Simulation summary

When the gas-phase silylation reaction WOF4 + SiHCl3 → WO(SiCl3)F3 + HF is calculated with ωB97M-V//ωB97X-D3(BJ) (remark: not checked against measurements), the H(products) − H(reactants) at 298 K is 131.2 kJ/mol, the reaction free energy ΔG at 100 °C and 1 bar is 135.1 kJ/mol, the reaction free energy ΔG at 200 °C and 1 bar is 136.9 kJ/mol, the reaction free energy ΔG at 300 °C and 1 bar is 138.8 kJ/mol and the reaction free energy ΔG at 400 °C and 1 bar is 140.6 kJ/mol.
We ran RPBE//rev-vdW-DF2 on SiCl4 adsorbed on Si-terminated MnP-type RhSi(011) (axes b < a < c) precovered with 3.8 PF3 per nm² (1.58 nm² of surface per periodic cell) (remark: the same calculation in rev-vdW-DF2 missed its lab check on clean surfaces) and found that its surface binding energy of the adsorbate, E_b (negative if bound) is 0.30 eV and its ΔΔE_ads vs. clean surface (positive = weaker binding) is 0.02 eV.